DFT results

Compound  Symmetry  Method  Atomic volume [A^3/atom]
In4SnSe8  R3m  r2SCAN+rVV10  26.9
Sn4SBr6  C2/m, #12  r2SCAN+rVV10  30.3